cubic MgFeMnV (space group F4̄3m, no. 216)
functional: PBEsol
remark: doubtful
ΔEf: 0.17 eV per atom

trigonal Sn₄CuAuCo₂ (space group P3̄m1, no. 164)
functional: PBEsol
ΔEf: -0.13 eV per atom

Cr6AlSi (space group P4/mmm)
functional: LDA
remark: doubtful: it includes the strain energy of another functional's geometry
ΔEf: 0.07 eV per atom

orthorhombic Ga₄Nb₃Ti (space group Pmm2, no. 25)
functional: r²SCAN+D3(BJ)-ATM
remark: doubtful: it includes the strain energy of another functional's geometry
ΔEf: -0.45 eV per atom

monoclinic NbSeBr₂ (space group C2, no. 5)
functional: rev-vdW-DF2
ΔEf: -0.93 eV per atom

trigonal AuCuKFrTe₂ (space group P3m1, no. 156)
functional: r2SCAN
ΔEf: -0.70 eV per atom

triclinic In₃AlScYTe₆ (space group P1, no. 1)
functional: PET-OMat-S (machine-learned potential)
ΔEf: -0.68 eV per atom

Mn₂B₂Al MAB phase
functional: PBEsol
ΔEf: -0.53 eV per atom

Ni2AgSn (space group F-43m)
functional: PBEsol
ΔEf: 0.07 eV per atom

tetragonal InNi₈ (space group I4/mmm, no. 139), ferromagnetic order
functional: r2SCAN
ΔEf: 0.01 eV per atom

cubic Ir₇Cu (space group Fm3̄m, no. 225)
functional: HSE06
ΔEf: 0.09 eV per atom

stannite SnHgCu₂S₄
functional: r²SCAN+D3(BJ)
remark: doubtful: it includes the strain energy of another functional's geometry
ΔEf: -0.45 eV per atom